Crystal & System & Functional & Remark & Forward activation barrier starting from the adsorbed reactant [eV] & Energy of the TS referenced to the separated reactants [eV] & Activation energy of the reverse reaction, measured from the adsorbed products [eV] \\
\hline
β-phase Si$_{3}$N$_{4}$(0001) with mixed surface termination, 6.0 NH$_{2}$ plus 6.0 NH per nm² & etch step (*N)Si(OH)3 + HCOOH(g) → *NH + Si(OCHO)(OH)3(g) (HCOOH breaking the last Si-N back bond; once the site has reacted with 2 H2O), 1.50 nm² supercell & ωB97M-V//r²SCAN+rVV10 & r2SCAN+rVV10 missed its lab check on barriers & 1.59 & 0.77 & 1.92 \\